DFT results

C<sub>2</sub>H<sub>6</sub>N<sub>10</sub>S<sub>2</sub> (P-1); HSE06+BSE; E<sub>B</sub> of the lowest-lying direct exciton: 1.331 eV; E<sub>X</sub> (lowest bright state): 2.186 eV
AlSnF<sub>5</sub> (Immm); HSE06+BSE; E<sub>B</sub> of the lowest-lying direct exciton: 1.847 eV; E<sub>X</sub> (lowest bright state): 3.593 eV; absorption edge at α = 10 μm⁻¹: 3.411 eV; R(589 nm): 7.471 %; refractive index n (λ = 589 nm): 1.752